{"formula": "cubic LiAlF4 (lithium tetrafluoroaluminate)", "sg": "No. 215", "xc": "DFT-PBEsol", "G_VRH [GPa]": 15.59, "Young's modulus (Voigt–Reuss–Hill average) [GPa]": 42.16, "C11 [GPa]": 55.18, "C12 [GPa]": 43.82, "C44 [GPa]": 29.77}
{"formula": "trigonal Al6SbAs5", "sg": "No. 156", "xc": "PET-OMat-S (machine-learned potential)", "G_VRH [GPa]": 37.02, "Young's modulus (Voigt–Reuss–Hill average) [GPa]": 92.92, "C11 [GPa]": 117.3, "C12 [GPa]": 37.82, "C13 [GPa]": 32.16, "C33 [GPa]": 129.6}